1. TiAgNaRb2Se4 in C222, orthorhombic: HISS (remark: doubtful: it includes the strain energy of another functional's geometry) enthalpy of mixing ΔH_mix from the C222 end members Rb2Ag2TiSe4 and Rb2Na2TiSe4 -7.720 meV/atom